Simulation summary

We ran rev-vdW-DF2 on Mo(PhEt)2 adsorbed on Mo(321) precovered with 5.4 CO per nm² (1.67 nm² cell, PhEt: ethylbenzene) (remark: this method missed its lab check on clean surfaces; an adsorbate's ring lies on the surface, and has nearly left its metal) and found that its adsorption energy E_ads (negative = bound) is -4.19 eV and its adsorption energy penalty vs. the clean surface (positive = weaker binding) is 1.56 eV.
When a shorted metal-ferroelectric-metal structure of Pca2_1 Hf0.5Zr0.5O2(001) with W(110) as top and bottom electrodes (8 cation planes thick, ordered alloy, bcc W strained to fit the film, abrupt single-domain model, polarization counted from cubic fluorite, with Hf in place of all the outermost cations at its top interface, polarized toward the top interface) is calculated with TASK on r²SCAN+rVV10 geometries (remark: not checked against measurements), the Δ(E_CBM − E_F) at the top interface relative to the stoichiometric termination is -0.05 eV.
We ran r²SCAN on Fe substituting for Os at the I2 intrinsic stacking fault on (0001) in Os (P6_3/mmc) and found that its Q_Bader(Fe), site nearest the fault plane is 0.62 e, its d_min(Fe–X) at the site nearest the fault plane, X = any neighboring atom is 2.678 Å, its QTAIM charge of Fe at a site remote from the fault is 0.58 e, its Fe nearest-neighbour distance far from the fault plane is 2.665 Å and its V_rel (far from the fault) is -1.8 Å3.
When a Zn atom (bonded to 4 O; 3.97 Å from the defect) at an O vacancy (charge 0; the missing O was bonded to 1 Ga and 2 Zn; nearest metals Zn at 1.6 Å, Zn at 1.6 Å, Ga at 1.6 Å, Zn at 3.3 Å and Zn at 3.4 Å) in amorphous ternary oxide containing gallium and zinc in a mole ratio of 1 to 2 is calculated with r²SCAN (remark: not checked against measurements; a learned potential made the glass; with the core hole its sign may differ), the initial-state Zn 1s core-level binding energy shift relative to the Zn average in the defect-free film is 0.25 eV and the initial-state ΔBE(Zn 1s) vs. the same atom without the defect is 0.42 eV.
When the aqueous cleavage of the Si-N bond of SiF3-N(CH3)SiH3 (a cluster model of SiCN) by water (helped by H3PO4) (3 further explicit waters, etchant at 1 mol/L, associative path) is calculated with ωB97M-V/SMD//B3LYP-D4 (remark: this method missed its lab check), the Gibbs free energy of the reactant complex relative to the separated reactants at 25 °C is 23.4 kJ mol⁻¹, the ΔG_TS1 relative to the sum of the isolated reactants (Si–O bond making, T = 25 °C) is 30.4 kJ mol⁻¹, the relative free energy ΔG of the adduct IM1 at 25 °C (separated reactants taken as zero) is 13.0 kJ mol⁻¹, the Gibbs free energy of TS2 (2 H transfers) relative to the separated reactants at 25 °C is 34.3 kJ mol⁻¹, the Gibbs free energy change from the separated reactants to the second intermediate, an adduct, at 25 °C is -18.4 kJ mol⁻¹ and the Gibbs free energy of TS3 (Si-O bond formation) relative to the separated reactants at 25 °C is -0.5 kJ mol⁻¹.
We ran r²SCAN+rVV10//rev-vdW-DF2 on the reaction WOCl4* + Si* → WOCl3* + SiCl* on Si-terminated tetragonal WSi2(112) precovered with 12.1 O per nm² (supercell area of 1.24 nm²) (remark: the same calculation in rev-vdW-DF2 missed its lab check on clean surfaces' barriers; the surface itself rearranges; it may split as it lands; the layer rearranges into a higher form than its reference, and a lower one may exist; the barrier may be far too high, as the path may not begin at the reactant's lowest pose; may include a further rebuilding of the surface; a lower path may have been missed) and found that its activation energy relative to the separately adsorbed reactants is 5.37 eV.
When the band of the Si-O stretch of OH bonded to Si (mixed with the motion of the slab's own bonds; bend of OH bonded to Si; the higher in wavenumber of 2 such; 6 modes per cell) at the reacting site before the step O-MoOCl3* + H2O → O-MoOCl2(OH)* + HCl (earlier: MoOCl4 binds at O-H and loses Cl as HCl) on α-cristobalite SiO2(101) with 4.9 single silanols per nm² (1.6 nm² cell) is calculated with PBEsol, the average interatomic distance in the bonds that stretch is 1.630 Å.
When the scission of the Si-N bond of Si(OH)F2-NHSiH3 (a Si3N4 model cluster) by H2F3⁻ in aqueous solution (associative pathway, 3 additional explicit waters, etchant concentration 1 mol/L) is calculated with r²SCAN-D4/SMD//B3LYP-D4 (remark: this method missed its lab check; ωB97M-V's Si-N barriers are far below those from measured etch rates), the Gibbs free energy of activation ΔG‡ at 25 °C for the greatest climb from the reactants or any previously reached minimum is 17.7 kJ mol⁻¹ and the lg(k/s⁻¹) per bond from Eyring theory at 25 °C and c(etchant) = 1 mol/L is 9.7.
We ran PBEsol on a defect pair of a substitutional N impurity at the S site and a S vacancy in tungstenite (WS2) (P6_3/mmc) (2H, lattice fixed at experiment, q = -1, C1) and found that its ⟨d(N–W)⟩ over 3 W neighbors of the defect N is 2.015 Å.
We ran r²SCAN ΔSCF on r²SCAN+rVV10 geometries on a Cl atom (bonded to Ta, and to Si of the surface; Cl-Ta 2.85 Å, Cl-surface Si 2.08 Å) of intact adsorbed TaCl5 on bare β-Si3N4(0001) (coverage 0.67 per nm²) (remark: not checked against measurements; the surface is metastable, as it has a lower form; partly dissociated, with a bond stretched by over 18%) and found that its Cl 2p3/2 core-level shift vs. the mean of the 5 Cl atoms bonded to Ta in gas-phase TaCl5 is -0.10 eV, its initial-state part of the Cl 2p3/2 BE shift, referenced to Cl bonded to Ta in gaseous TaCl5, mean over 5 such atoms is 0.92 eV and its ΔBE_final(Cl 2p3/2) vs. Cl bonded to Ta in gas-phase TaCl5, averaged over 5 atoms of this kind is -1.02 eV.
We ran r²SCAN on polar orthorhombic Hf0.5Zr0.5O2 (space group Pca2_1) with 3.12% of the cations replaced by Si and 3.12% by Ce (fully relaxed (zero stress), one Hf15Zr15SiCeO64 SQS realization, single ferroelectric domain, Voigt axes 1 ∥ long lattice vector and 3 ∥ P counted from fluorite) (remark: not checked against measurements) and found that its C11 is 358 GPa, its C22 is 383 GPa, its C33 is 371 GPa, its C23 is 131 GPa, its C13 is 107 GPa and its C12 is 139 GPa.
When B interstitial within a freestanding 1T-HfS2 monolayer is calculated with r²SCAN+rVV10 (remark: depends on the cell's size; a carrier spreads over the cell; not checked against measurements), the E_form of the neutral defect relative to bulk α-B is 3.23 eV.
We ran LAK ΔSCF on r²SCAN geometries on an O atom (neighbours Ga at 1.90 Å (which has 4 O), Ga at 1.99 Å (5 O), In at 2.14 Å (6 O), In at 2.60 Å (5 O); 2.51 Å from the defect) at an O vacancy (charge 0; the missing O was bonded to 1 In and 2 Ga; nearest metals Ga at 1.3 Å, In at 1.9 Å, Ga at 2.0 Å, Zn at 3.3 Å and Ga at 3.4 Å) in non-crystalline In–Ga–Zn oxide with [In]:[Ga]:[Zn] = 1:4:1 (remark: not checked against measurements; a learned potential made the glass) and found that its O 1s BE shift vs. mean O BE of the defect-free film is -0.06 eV.
When a Ga dangling bond (backed by three N) near the interface of SiO2 on the polar faces of GaN (0.7 Å into the GaN from interface 1, the Ga face, (0001), of GaN against SiO2, total charge 0, reaction: among the atoms of Ga-H + NH3, a step that breaks Ga-H and N-H and forms Ga-N and H-H) is calculated with r²SCAN (remark: one path at one site in one model; not checked against measurements), the reaction energy is 1.22 eV.
When the Cu(C2H5)* → Cu(C2H4)* + H* step on a θ-CuAl2(101) slab with mixed Al/Cu termination is calculated with optB88-vdW//rev-vdW-DF2 (remark: this method puts whole depositions too far uphill), the reaction energy with each species adsorbed separately is 0.34 eV.
We ran TASK on a Si vacancy near the SiO2/relaxed Si0.25Ge0.75(001) interface (2.4 Å into Si0.25Ge0.75 from interface 1, local environment 2 Ge + 2 Si) (remark: one site in one model; one charge is only metastable; the defect moves or rebonds away from this site; includes a wider rearrangement of the stack; its rebonding leaves an atom further out short of a bond; not converged with the cell's size; the same calculation in HSE06 missed its lab check) and found that its trap energy E_T − E_V for the -2/-3 transition, with respect to the Si0.25Ge0.75 valence band is 0.99 eV.